Relaxed structures from a DFT study of these cases:
- an O vacancy with added NH near the interface of amorphous SiO2 on amorphous InGaZnO4 (model 2)
- an O vacancy near the interface of amorphous SiO2 on amorphous InGaZnO4 (model 2)

They can include metastable forms and reference structures, such as a clean host or a free molecule. Learned potentials proposed many of the starting structures, and made any amorphous part.

A periodic cell (Ga20In20O150Si35Zn20), relaxed in r2SCAN:
245
Lattice="11 0 0 0 11 0 0 0 26.7144" pbc="T T T"
O 1.681 6.979 0.064
O 7.183 3.196 0.173
O 5.868 1.058 0.34
Zn 4.862 10.486 0.414
O 10.234 8.652 0.568
Zn 10.316 3.265 0.701
O 6.902 6.616 0.717
Zn 3.027 8.107 1.036
O 6.139 9.014 1.016
O 8.511 0.034 1.063
O 9.047 8.159 1.186
Zn 7.531 1.643 1.499
Zn 0.456 7.167 1.478
Ga 1.802 10.673 1.581
O 0.736 4.092 1.727
O 4.143 6.749 1.697
Zn 2.032 2.665 1.76
O 9.494 6.944 1.857
O 3.634 10.861 1.876
O 1.497 8.945 2.095
O 9.121 2.72 2.158
In 7.715 9.732 2.424
O 1.084 1.086 2.52
In 5.931 6.858 2.684
O 3.378 3.506 2.769
In 3.097 5.532 2.979
Zn 10.165 1.41 3.216
O 6.486 2.041 3.244
O 1.281 6.58 3.219
O 6.275 4.977 3.535
Ga 4.335 10.359 3.512
In 7.909 3.759 3.562
In 0.349 4.404 3.738
O 7.54 7.925 3.714
Zn 4.626 2.475 3.781
Ga 9.181 7 3.782
O 6.198 10.34 3.825
O 8.821 0.057 3.854
O 9.411 5.202 3.941
Ga 1.509 8.442 3.962
O 3.441 8.852 4.024
O 3.771 0.786 4.547
O 4.44 6.467 4.495
Ga 7.246 0.957 4.606
Zn 1.668 1.087 4.648
O 0.07 2.461 4.674
O 10.395 7.928 4.757
O 0.928 10.154 4.757
Zn 9.958 10.014 5.101
O 8.255 2.503 5.196
Ga 5.384 5.059 5.231
Zn 6.945 8.969 5.416
O 4.328 3.587 5.479
O 1.464 4.87 5.506
Ga 3.812 7.873 5.649
O 1.902 7.882 5.824
O 5.173 9.104 6.236
O 6.409 0.956 6.319
Ga 2.674 3.719 6.321
In 9.803 3.056 6.418
O 6.738 4.62 6.355
In 0.297 6.497 6.368
O 8.486 9.81 6.359
In 4.389 0.245 6.541
O 2.364 1.876 6.464
Ga 1.147 9.636 6.629
O 9.617 5.182 6.813
O 7.563 7.487 7.025
O 10.975 0.099 7.05
O 4.218 6.699 7.123
Zn 6.589 2.805 7.172
Ga 7.907 5.685 7.244
O 2.752 10.139 7.337
O 10.93 8.459 7.511
Zn 8.012 0.289 7.599
Ga 1.069 1.353 7.724
Zn 5.721 7.81 7.774
Ga 8.984 8.561 7.81
O 0.124 2.932 7.964
O 8.348 2.194 8.062
O 2.871 4.215 8.116
O 1.109 6.113 8.396
Ga 3.062 6.275 8.498
O 4.624 0.668 8.622
Zn 3.589 2.525 8.89
O 5.686 3.143 8.872
Zn 0.943 4.294 8.984
O 7.252 5.508 9.004
O 8.283 9.842 9.025
O 9.634 7.183 9.098
O 1.96 1.291 9.329
Ga 0.528 7.772 9.262
In 3.6 9.828 9.26
O 2.462 7.956 9.395
O 5.356 8.64 9.409
Ga 8.821 2.563 9.84
Ga 5.731 4.689 9.872
O 4.301 5.915 9.881
Ga 8.718 5.914 10.058
O 10.122 1.301 10.177
Zn 9.704 10.429 10.295
In 5.562 1.41 10.391
O 9.449 4.251 10.436
O 0.098 9.049 10.628
Ga 0.825 1.798 10.671
In 6.976 8.903 10.669
O 4.08 2.874 10.807
O 1.182 3.661 10.913
O 7.538 2.044 11.141
O 3.443 10.624 11.171
Ga 4.051 7.038 11.361
O 8.131 7.08 11.354
O 6.06 10.682 11.489
Ga 2.903 3.841 11.736
O 6.194 4.819 11.66
In 1.614 9.934 11.84
O 8.638 9.743 11.859
Zn 10.644 4.523 12.036
O 0.033 6.382 12.213
O 5.568 7.877 12.165
O 0.921 0.931 12.264
O 3.2 5.605 12.332
O 2.915 8.202 12.288
In 9.792 8.051 12.423
Zn 7.052 3.373 12.583
In 7.585 0.379 12.743
In 4.476 9.759 12.856
In 6.923 6.339 12.962
Zn 1.62 6.947 13.114
O 2.704 3.3 13.478
O 0.501 8.876 13.534
O 8.2 4.638 13.604
O 6.288 1.987 13.677
O 10.506 3.484 13.744
O 2.582 10.399 13.939
O 9.12 0.745 14.008
In 1.06 2.019 13.997
O 8.459 7.413 14.046
In 3.591 4.975 14.349
O 5.821 10.566 14.264
O 5.44 6.091 14.535
Si 9.279 4.053 14.678
Si 1.298 9.772 14.663
Si 5.737 1.062 14.899
O 2.232 6.449 15.052
O 0.295 10.979 15.133
Si 9.652 10.951 15.274
O 4.242 1.465 15.375
O 9.046 9.476 15.428
Si 8.309 8.06 15.519
O 8.491 2.984 15.587
O 4.137 8.098 15.732
O 1.733 2.448 15.842
O 9.887 5.088 15.786
Si 5.431 7.127 15.811
O 6.716 8.074 15.855
O 1.602 8.873 15.962
Si 2.615 7.633 16.111
O 6.712 1.175 16.201
O 3.986 3.917 16.248
Si 3.252 2.366 16.261
Si 8.131 1.816 16.63
O 9.312 0.718 16.652
O 8.967 7.274 16.757
O 5.248 6.136 17.088
Si 9.448 5.798 17.174
Si 4.738 4.671 17.529
O 2.592 7.229 17.664
O 3.249 1.912 17.8
O 5.973 3.781 17.991
O 8.264 5.024 17.964
O 8.111 2.383 18.135
O 10.662 5.975 18.219
O 0.78 0.743 18.315
Si 7.472 3.773 18.608
O 3.637 4.748 18.683
Si 2.03 1.693 18.831
O 9.83 9.706 19.011
Si 2.587 7.757 19.191
O 1.391 3.091 19.332
O 2.942 9.323 19.325
Si 10.807 10.974 19.373
Si 10.875 6.429 19.76
O 1.156 7.396 19.828
O 2.803 0.912 20.031
O 3.661 6.952 20.078
O 9.916 1.05 20.209
O 7.437 3.784 20.214
Si 3.774 5.353 20.183
O 9.667 7.358 20.335
Si 9.235 8.92 20.341
O 0.828 10.304 20.445
Si 2.418 10.395 20.432
O 7.615 9.007 20.477
O 0.098 5.055 20.615
Si 1.239 3.897 20.726
O 5.234 5.087 20.712
O 2.634 4.653 21.08
Si 6.499 4.392 21.382
O 5.427 10.014 21.422
O 7.687 0.476 21.595
Si 9.312 0.494 21.62
O 9.659 9.867 21.64
Si 7.014 9.973 21.652
O 0.971 2.774 21.856
O 2.908 10.1 21.925
O 7.312 5.584 22.075
O 5.913 3.223 22.33
Si 4.348 10.396 22.56
O 9.924 1.419 22.8
O 4.58 0.951 22.885
Si 0.307 2.176 23.189
O 7.21 9.471 23.178
Si 5.093 2.369 23.413
Si 8.106 5.952 23.423
O 9.403 4.975 23.451
O 8.732 7.449 23.459
O 4.449 9.49 23.877
O 3.741 3.099 23.988
O 1.187 1.127 24.096
O 0.241 3.418 24.226
Si 8.343 8.86 24.163
O 0.578 6.03 24.532
O 2.877 7.391 24.504
O 9.528 9.89 24.471
Si 10.519 4.811 24.583
O 6.101 2.158 24.659
O 7.15 5.651 24.664
Si 3.996 8.451 25.007
Si 1.943 6.35 25.338
Si 3.295 3.469 25.498
O 2.681 4.923 25.547
O 5.267 7.605 25.546
O 7.68 8.541 25.627
Si 1.082 1.287 25.716
O 9.861 4.694 26.083
O 10.582 1.691 26.218
O 2.241 2.368 26.207
Si 5.907 2.433 26.238
O 3.537 9.323 26.298
In 9.86 10.581 26.333
O 4.591 3.367 26.451
In 7.843 5.077 26.453
Si 6.5 7.933 26.531
O 1.231 10.86 26.507
